Calculated properties

* CH<sub>3</sub>NC(CH<sub>3</sub>)NCH<sub>2</sub>* → CH<sub>3</sub>NC(CH<sub>3</sub>)NCH* + H* on Ru(0001): r²SCAN+rVV10//rev-vdW-DF2 (remark: not checked against measurements) reaction energy E<sub>rxn</sub>, non-interacting separate adsorbates -0.23 eV
* CH<sub>3</sub>N* → CH<sub>2</sub>N* + H* on Mo(111): optB88-vdW//rev-vdW-DF2 (remark: not checked against measurements) reaction energy E<sub>rxn</sub>, non-interacting separate adsorbates -0.22 eV